{"compound": "Al2 Cu1 Pt2", "space_group": "P3m1, No. 156", "method": "DFT-PBEsol", "V/N [Å³ per atom]": 15.5}
{"compound": "Rb1 Te1", "space_group": "Pbam, No. 55", "method": "DFT-PBEsol", "largest normal-mode wavenumber at the simulation cell's Brillouin-zone center [cm^-1]": 156.0}